Calculated properties

Crystal	Symmetry	Case	Theory	Plasma frequency ω_p of the free electrons [eV]
RhAs	Pnma	-	r2SCAN, from the optical spectrum	3.18
MoNiP2	P63/mmc, No. 194	-	r2SCAN, from the optical spectrum	3.39
Nb2Ga7C	R-3m	-	r2SCAN, from the optical spectrum	6.19
CaPd2Al2	P4/nmm, No. 129	wavelength: 633, thickness: 10	PBEsol, from the optical spectrum	5.10
MgCu2Ga	Fm-3m, No. 225	-	r2SCAN, from the optical spectrum	7.94
Ti4Pt3	P4/mmm	wavelength: 633, thickness: 10	PBEsol, from the optical spectrum	3.54
Hg4TaCl6	Ama2	-	r2SCAN+rVV10, from the optical spectrum	3.84
Li2ZnGa	P63/mmc, No. 194	-	r2SCAN+rVV10, from the optical spectrum	6.11
KSr2Rh	P-3m1, No. 164	-	r2SCAN, from the optical spectrum	3.01
Na4Mg3Te	P321, No. 150	-	r2SCAN, from the optical spectrum	3.27
NaPtSb	F-43m	-	r2SCAN, from the optical spectrum	6.30
Tl2MgCl2	R-3m, No. 166	-	r2SCAN, from the optical spectrum	4.93
LiPd2H	P-3m1	wavelength: 633, thickness: 10	r2SCAN, from the optical spectrum	6.22
ordered Ba0.5Sr0.5Tl3	P4/mmm, No. 123	-	r2SCAN, from the optical spectrum	6.24
Mg5HgTl3Al	P4mm, No. 99	wavelength: 800, thickness: 10	PBE, from the optical spectrum	8.02
AgCu3Ga6O9	P21/m, No. 11	wavelength: 633, thickness: 10	r2SCAN, from the optical spectrum	3.41
ThBi2	P4/nmm	-	r2SCAN+rVV10, from the optical spectrum	4.61
CaGaGe	P-6m2, No. 187	-	r2SCAN, from the optical spectrum	4.72
Zr3C2Bi2	R-3m, No. 166	-	r2SCAN+rVV10, from the optical spectrum	4.65
Na3Cu4Se4	P2/m, No. 10	wavelength: 633, thickness: 10	PBEsol, from the optical spectrum	2.41
Ba2GaGe3	P-6m2, No. 187	-	r2SCAN, from the optical spectrum	3.97
KBa2Cu3P3	P-6m2, No. 187	wavelength: 633, thickness: 10	PBEsol, from the optical spectrum	2.92
K2Pt2B	I4cm	-	r2SCAN, from the optical spectrum	3.04
TlHf2Se6	Immm, No. 71	-	r2SCAN+rVV10, from the optical spectrum	4.43